DFT results

formula & system & theory & remark & C_Q(¹¹⁵In) [MHz] & electric-field-gradient (EFG) asymmetry η \\
\hline
amorphous indium-zinc oxide (2:1 In:Zn) & In atom (bonded to 4 O; 3.04 Å from the defect) at an O vacancy (charge +2; the missing O was bonded to 3 In and 1 Zn; nearest metals In at 2.3 Å, Zn at 2.4 Å, In at 2.7 Å, In at 2.8 Å and In at 3.0 Å) & r2SCAN & such values missed their lab check, which had only other elements; a learned potential made the glass; includes a lasting rearrangement of the glass & -284 & 0.83 \\